crystal  case  functional  remark  result
(OH + H)/Si(100)-(2×1) with one pair on every dimer and all pairs oriented alike along the row  band of the symmetric C-H stretch of CH3 bonded to C (3 modes per cell) at the reacting site after the step O-H* + Hf(NEtMe)4 → O-Hf(NEtMe)3* + HNEtMe, computational cell 1.2 nm² in area  rev-vdW-DF2  not checked against measurements; the product may have lower forms  IR band intensity per simulation cell (electric field along the surface normal) 15 km/mol
β-Si3N4(0001) surface terminated with 6.0 NH2 and 6.0 NH per nm²  band of the scissor of NH2 bonded to Si (one mode per cell) at the reacting site after the step N-H* + SiH3(NiPr2) → N-SiH3* + HNiPr2, computational cell 1.5 nm² in area  r²SCAN+rVV10  not checked against measurements; the product may have lower forms  IR band intensity per simulation cell (electric field along the surface normal) 28 km/mol
amorphous SiO2 with 4.1 OH per nm²  band of the bend of OH bonded to Si (the lower in wavenumber of 2 such; one mode per cell) at the reacting site after the step O-SiHCl2* + H2O → O-SiHCl(OH)* + HCl (earlier: SiHCl3 binds at O-H and loses Cl as HCl), 1.5 nm² cell  PBEsol  not checked against measurements; one small patch, and a learned potential made the glass; the product may have lower forms; rough, from few k-points  IR intensity per cell summed over both in-plane directions 150 km/mol
Ge(100)-(2×1), with one H on each dimer atom  band of the N-C stretch of CH3 bonded to N (mixed with the skeletal bend at Hf bonded to Ge and three N; N-C stretch of CH2 bonded to C and N; the higher in wavenumber of 2 such; one mode per cell) at the reacting site after the step Ge-H* + Hf(NEtMe)4 → Ge-Hf(NEtMe)3* + HNEtMe, 1.3 nm² cell  PBEsol  not checked against measurements; the product may have lower forms; rough, from few k-points  IR intensity per cell summed over both in-plane directions 20 km/mol
hydroxylated rutile SnO2(110), with 4.7 terminal OH and 4.7 bridging OH per nm²  band of the torsion of OH bonded to Sn (3 modes per cell), 1.3 nm² cell  PBEsol  not checked against measurements; rough, from few k-points  IR intensity per cell summed over both in-plane directions 500 km/mol
hydroxylated m-HfO2(-111) with 2.3 terminal and 2.3 bridging OH groups per nm²  band of the O-H stretch of hydrogen-bonded OH bonded to two Hf (2 modes per cell) at the reacting site before the step O-H* + Hf(OMe)4 → O-Hf(OMe)3* + MeOH, computational cell 1.3 nm² in area  PBEsol  not checked against measurements  IR band intensity per simulation cell (electric field along the surface normal) 92 km/mol
hydroxylated α-Al2O3(0001) surface with 15.3 bridging OH groups per nm²  band of the bend of OH bonded to two Al and Hf (the lower in wavenumber of 2 such; 2 modes per cell) at the reacting site after the step O-H* + HfCl4 → O-HfCl3* + HCl, computational cell 1.4 nm² in area  rev-vdW-DF2  not checked against measurements; the product may have lower forms  IR band intensity per simulation cell (electric field along the surface normal) 11 km/mol
clean AlN(10-10)  band of the N-H stretch of weakly hydrogen-bonded NH2 bonded to Al and N (one mode per cell) at the reacting site after the step N2H4(g) → N2H3* + H* (at two bonded surface atoms (bare Al and bare N)), computational cell 1.2 nm² in area  PBEsol  not checked against measurements; the product may have lower forms  IR band intensity per simulation cell (electric field along the surface normal) 20 km/mol